Calculated properties

Calculations on Ti3Mo5 [P4/mmm] with r2SCAN+SOC yield an average volume per atom of 15.7 Å³ per atom. With DFT-r2SCAN, we obtain for BaCs$_{2}$Te$_{2}$ [No. 72] (on the lattice of Cs2PbTe2) a harmonic mean of the directional hole effective masses of 1.182 m_0. Calculations on NpP [P63/mmc] with DFT-PBEsol yield an average volume per atom of 21.2 Å³ per atom. Calculations on ordered CdAl$_{1.5}$Ga$_{0.5}$Se$_{4}$ [No. 5] with M06-2X yield a calculated electronic band gap of 5.40 eV.